Calculated properties

Pt2ZnAl [P4/mmm] | r2SCAN meta-GGA | magnetic moment: 0.00 μ_B/atom